r2SCAN run on Sr2CaMgF8 (I4/mmm) (remark: doubtful: the cell and its end members may not have kept one structure) finished: mixing enthalpy with respect to P4/mmm SrCaF4 and P4/mmm SrMgF4 = 3.906 meV/atom